Simulation summary

Within revM06, a Bi_{V} center in calcium metavanadate (C2/m) (1 in every 6 substituted) is found to have a calculated max. energy gap near EF of 5.943 eV and a calculated HOMO-LUMO energy gap ΔEHL of 5.943 eV.
Within optPBE-vdW, LaB₄C₄ (P6̄m2) is found to have a DOS near EF (about ±0.4 eV) of 0.347 states/eV per atom.